crystal	theory	interlayer adhesion energy [meV Å⁻²]	d_int [Å]	interlayer dipole step [eV]
GeS/HfS2 vdW heterojunction	r²SCAN+rVV10	16.2	3.21	-0.154